{"compound": "gas-phase reaction MgCp2(py) → MgCp2 + pyridine", "system": "py: pyridine", "method": "ωB97M-V//PBE0-D3(BJ)", "remark": "not checked against measurements", "bond dissociation enthalpy at 298 K [kJ/mol]": 39.4, "Gibbs energy of reaction at 298 K and 1 bar [kJ/mol]": -4, "Gibbs energy of reaction at 500 K and 1 bar [kJ/mol]": -36, "Gibbs energy of reaction at 700 K and 1 bar [kJ/mol]": -67}
{"compound": "Zr(NEtMe)4 adsorbed on hydroxylated α-Al2O3(0001), with 15.3 bridging OH per nm²", "system": "coverage 0.73 per nm², intact", "method": "ωB97M-V//r2SCAN+rVV10", "remark": "not checked against measurements", "adsorption energy (negative if bound) [eV]": -1.41}
{"compound": "the gas-phase reaction TaMeF4 → TaF4 + Me", "method": "a collision-limit estimate on ωB97M-V//PBE0-D3(BJ)", "remark": "not checked against measurements", "log10 of an upper bound on the high-pressure rate constant in s⁻¹ (200 °C)": -13.8, "log10 of an upper bound on the high-pressure rate constant in s⁻¹ (300 °C)": -8.2, "log10 of an upper bound on the high-pressure rate constant in s⁻¹ (400 °C)": -4.3}
{"compound": "hydroxylated monoclinic ZrO2(-111) with 4.5 bridging OH nm⁻²", "system": "full inhibitor layer of (dimethylamino)trimethylsilane (bound by SiMe3(NMe2) + H* → SiC3H9* + C2H7N), 1.33 nm² cell, 3.0 molecules per nm²", "method": "r2SCAN+rVV10", "diameter of the widest opening once the most weakly held molecule is removed [Å]": 5.7, "fraction of the surface covered by the molecules' van der Waals spheres": 0.92, "diameter of the widest opening [Å]": 1.2, "mean height of the molecules' top atoms above the surface [Å]": 3.7}
{"compound": "5-atom Pd nucleus on a W(110) substrate", "system": "lowest flat-lying form", "method": "r2SCAN+rVV10", "shortest Pd-Pd distance within the cluster [Å]": 2.76, "shortest distance to a surface W atom [Å]": 2.54, "net Bader charge on the cluster [e]": -2.57, "net Hirshfeld spin moment on the cluster [μB]": 0.0, "adhesion energy against the free cluster frozen in this shape (positive if bound) [eV]": 21.36}
{"compound": "gas-phase dissociative electron attachment e⁻ + EtOH → CH2CH2OH⁻ + H", "system": "parent molecule: ethanol", "method": "B2GP-PLYP-D3(BJ)//ωB97X-D3(BJ)", "remark": "not checked against measurements", "thermochemical threshold energy at 0 K [eV]": 3.67}
{"compound": "SiO2(101) (α-cristobalite) with a surface hydroxyl density of 4.9 nm⁻² in the form of single silanols", "system": "etch step (*O)2SiF2 + HF(g) → (*O)SiF3 + *OH (HF breaking the Si-O back bond, with a neighbouring group of the surface as the proton's relay; once the site has reacted with 1 HF), 1.63 nm² cell", "method": "ωB97M-V//r2SCAN+rVV10", "remark": "r2SCAN+rVV10 missed its lab check on barriers", "activation barrier (from the adsorbed state) [eV]": 1.65, "transition-state energy (relative to the separated reactants) [eV]": 1.12, "reverse barrier [eV]": 1.53}
{"compound": "the aqueous cleavage of the Si-O bond of Si(OSiH3)3-OH (a cluster model of SiO2) by H2PO4⁻", "system": "3 further explicit waters, etchant at 1 mol/L, associative path", "method": "r2SCAN-D4/SMD//B3LYP-D4", "remark": "this method missed its lab check; the change with temperature is unreliable", "log10 of the Eyring rate per bond in s⁻¹ (80 °C, 1 mol/L of etchant)": 4.2, "log10 of the Eyring rate per bond in s⁻¹ (160 °C, 1 mol/L of etchant)": 3.9}
{"compound": "hydroxylated monoclinic HfO2(-111) with 2.3 terminal and 2.3 bridging OH/nm²", "system": "reaction O-H* + Hf(MeCp)2Me(OMe) → O-Hf(MeCp)2(OMe)* + CH4 (first ligand exchange), 1.31 nm² cell", "method": "rev-vdW-DF2//r2SCAN+rVV10", "remark": "not checked against measurements; other bonds change too", "reaction energy (from the separated reactants to the separated products) [eV]": -2.30, "reaction energy (from the separated reactants to the adsorbed products, before desorption) [eV]": -2.59, "desorption energy of the gaseous product [eV]": 0.29}
{"compound": "SiH(NMe2)3 adsorbed on amorphous InGaZnO4 with 6.9 OH per nm²", "system": "coverage 0.86 per nm², intact", "method": "r2SCAN+rVV10", "remark": "one small patch, and a learned potential made the glass; the surface is metastable, as it has a lower form; at best metastable, as a reacted form is lower in r2SCAN+rVV10", "net Bader charge on the adsorbate [e]": 0.19, "vacuum level shift on adsorption [eV]": -0.42}
{"compound": "the reaction Co(CH2CHCH2)(CO)3* → Co(CO)3* + CH2CHCH2* on Si-terminated CoSi2(111)", "method": "harmonic transition-state theory on optB88-vdW//rev-vdW-DF2", "remark": "the same calculation in rev-vdW-DF2 missed its lab check on barriers; DFT didn't follow the whole path", "log10 of the backward rate constant in s⁻¹ (300 °C, per site at unit coverages)": -6.6, "log10 of the reaction probability per collision from the gas (300 °C)": -6.4}
{"compound": "bare w-ZnO(10-10)", "system": "C atom (in C2H6N; bonded to 3 H and N; C-N 1.42 Å) of the adsorbed product of the step Hf(NMe2)4 → Hf(NMe2)3* + NMe2*, coverage 0.75 per nm²", "method": "r2SCAN on r2SCAN+rVV10 geometries", "remark": "the product may have lower forms", "Bader charge of C (ground state) [e]": 0.41, "Bader charge of C (with the core hole, counting its charge) [e]": -0.72, "adsorbate's gain of Bader electrons with the core hole (which overstates the charge transfer)": 0.20}
{"compound": "electron-induced heterolytic cleavage WCl5(C2H4) → WCl4(C2H4)⁺ + Cl⁻ in the gas phase", "method": "r2SCAN-D4//ωB97X-D3(BJ)", "remark": "not checked against measurements", "thermochemical threshold energy at 0 K [eV]": 6.97}
{"compound": "one excess Mo atom in amorphous Si-rich silicon nitride (SiN) hydrogenated to 13 at.% H", "system": "charge +3, Fermi level at mid-gap, mean over cells' lowest sites", "method": "DD-PBE0 on r2SCAN geometries", "remark": "not checked against measurements; the glass is a bond-switching model; charge or spin leaves the guest in some cells", "solution energy (against a free Mo atom) [eV]": 0.01}
{"compound": "the 180° domain wall on (100) in polar orthorhombic (Pca21) Hf0.5Zr0.5O2", "system": "with the tetragonal pattern reversed and the polar layers in register, cations ordered in planes that alternate along c, at -2% biaxial strain across the polar axis", "method": "PBEsol", "remark": "not checked against measurements; the cell's two walls differ", "wall energy [mJ/m²]": 177.1, "barrier for the whole wall to move one step (with oxygen crossing the cation plane) [mJ/m²]": 51.7}
{"compound": "gas-phase reaction Nb(NtBu)(NEt2)3 + HF → Nb(NtBu)F(NEt2)2 + HNEt2", "method": "transition-state theory on ωB97M-V//PBE0-D3(BJ)", "remark": "not checked against measurements; the reactants first form a complex; the barrier from the reactants' complex may be much higher", "log10 of the rate per molecule in s⁻¹ under 100 Pa of the co-reactant (200 °C)": 6.1, "log10 of the rate per molecule in s⁻¹ under 100 Pa of the co-reactant (300 °C)": 5.4, "log10 of the rate per molecule in s⁻¹ under 100 Pa of the co-reactant (400 °C)": 4.9}
{"compound": "F/Cu(110) (fcc Cu) at 8.3 F atoms/nm² after random deposition and annealing", "system": "mean of 2 samples, 108 Å² surface cell", "method": "r²SCAN", "remark": "not checked against measurements", "fraction of reflected electrons that keep their in-plane wavevector": 0.57, "fraction of electrons reflected into another band": 0.00}
{"compound": "interstitial Se inside the layer in free-standing monolayer WSe2 (2H) under 2% biaxial compression", "method": "r2SCAN+rVV10 + spin-orbit coupling", "remark": "the same atoms are lower as another defect; such values missed their lab check", "transition level above valence band (0/-1) [eV]": 1.69, "transition level below conduction band (0/-1) [eV]": -0.27, "transition level relative to the vacuum level (0/-1) [eV]": -3.33, "transition level above valence band (-1/-2) [eV]": 1.95, "transition level below conduction band (-1/-2) [eV]": -0.52, "transition level relative to the vacuum level (-1/-2) [eV]": -3.08}
{"compound": "dissociative attachment process e + HfOI → I⁻ + HfO in the gas phase", "method": "B2GP-PLYP-D3(BJ)//ωB97X-D3(BJ)", "remark": "not checked against measurements", "thermochemical threshold energy at 0 K [eV]": 0.00}
{"compound": "V_O + NH complex near the a-Al2O3/a-InGaZnO4 interface", "system": "0.2 Å into the amorphous InGaZnO4 from interface 1", "method": "HSE06", "remark": "one site in one model; a metastable level; the glass itself may hold the carrier; includes a wider rearrangement of the stack; this method missed its lab check", "transition level above valence band of amorphous InGaZnO4 (+2/+1) [eV]": 2.26}
{"compound": "first transition state in the aqueous cleavage of the Si-F bond of Si(OH)2F-F by OH⁻", "system": "3 further explicit waters, etchant at 1 mol/L, associative path; at this point: Si-O forms and H transfer", "method": "B3LYP-D4/C-PCM", "Si-F distance (bond to the leaving group) [Å]": 1.647, "magnitude of the imaginary frequency [cm-1]": 114, "Si-O distance (forming bond) [Å]": 2.296, "angle between the forming bond and the bond to the leaving group [degrees]": 172}
{"compound": "amorphous Ta2O5 with 4.7 OH per 100 Å² of surface", "system": "inhibitor layer of acetylacetone (enol) (bound by Hacac + OH* → C5H7O2* + H2O), 1.27 nm² cell", "method": "rev-vdW-DF2//r2SCAN+rVV10", "remark": "r2SCAN+rVV10 missed its lab check on layers' densities and losses; one patch of a glass that a learned potential made; the slab has a lower form", "reaction energy per added molecule (from 0 to 0.8 per nm²) [eV]": -0.75, "reaction energy per added molecule (from 0.8 to 1.6 per nm²) [eV]": -0.45, "reaction energy per added molecule (from 1.6 to 2.4 per nm²) [eV]": -0.11, "reaction energy per added molecule (from 2.4 to 3.1 per nm²) [eV]": 0.11, "reaction energy per added molecule (from 3.1 to 3.9 per nm²) [eV]": 0.53}
{"compound": "the reaction HF* → F* + H* on Mo(110) precovered with 10.7 O per nm²", "system": "1.12 nm² cell", "method": "rev-vdW-DF2", "remark": "not checked against measurements; the layer rearranges into a lower form than its reference; the layer has a lower arrangement that the search missed", "reaction energy (each species adsorbed separately) [eV]": -1.18}
{"compound": "anatase TiO2 with 1 Ca for Ti and 1 O vacancy in 8 formula units", "system": "lowest arrangement found, stress-free, space group Cm, the ideal anatase cell's axes a ≤ b, single domain at 0 K and fixed strain", "method": "r2SCAN+rVV10 with PBEsol's Born charges and ε∞", "remark": "this method missed its lab check; the anatase cell is probably only metastable; the cell is polar, so this may be a frozen ferroelectric's response", "mean static permittivity": 39.9, "static permittivity along a": 57.9, "static permittivity along b": 40.6, "static permittivity along c": 21.2}